DFT results

oxygen vacancy in amorphous In–Ga–Sn–O (In:Ga:Sn = 1:1:1), averaged across sites by HSE06 (relaxed in HSE06) (remark: a learned potential made the glass; probably too shallow; leaves out levels buried in the valence band, so may be too shallow; some of its traps are shallow in r2SCAN, and may ionise in a larger cell) -> ε_def − E_CBM (occupied Kohn-Sham level), q = 0 -1.39 eV